* 0.25 ML O(hcp)/Ru(0001)-(2×2), surface Ru atom (bonded to O and 9 Ru, and to I of the adsorbate; 1.1 Å below the adsorbate-free surface's top heavy atom; one of 4 alike) beside reacted SiI4 (split into ISi (on O and Ru) and 3 × I (on Ru)), adsorbate coverage of 0.99 per nm²: r2SCAN+rVV10 (remark: other products may be lower) Ru–O bond length 2.04 Å, shortest Ru-Ru bond distance 2.60 Å, largest bond length d(Ru–Ru) 2.85 Å, interatomic distance of the Ru-I bond (substrate to adsorbate) 2.79 Å